Crystal, Case, Theory, Remark, z(W) − z(top atoms of clean surface) [Å], Shift of W from its lattice site [Å], Shortest W–Si distance [Å], Shortest W–Ti distance [Å], Bader net atomic charge Q(W) [e], Maximum atomic displacement d_max in the host [Å]
substitutional W at the Ti site 0.4 Å below the Si/Ti-terminated TiSi(210) surface, unit-cell axes b < c < a, rev-vdW-DF2, not fully relaxed, -0.62, 0.21, 2.42, 2.74, -0.04, 0.09